{"compound": "lanthanum yttrium aluminum oxide (LaYAl2O6)", "space_group": "R32, rhombohedral", "method": "SevenNet-0 (machine-learned potential)", "lowest optical phonon at the zone centre (negative if imaginary) [cm⁻¹]": -91.42}